| crystal | case | theory | remark | ν̃_harm [1/cm] | harmonic frequency ω of the deuterated analog (D for H) [1/cm] |
|---|---|---|---|---|---|
| hydroxylated (101) face of α-cristobalite SiO2 with 4.9 OH nm⁻² present as single silanols | band of the antisymmetric Si-O stretch of O bonded to two Si (one mode per cell) at the reacting site before the step O-SiMe3* + SiH2(NEt2)2 → O-SiH2(NEt2)* + SiMe3(NEt2) (earlier: SiMe3(NMe2) binds at O-H and loses NMe2 as HNMe2), 1.6 nm² cell | r²SCAN+rVV10 | such values missed their lab check in r2SCAN+rVV10 | 1084 | 1084 |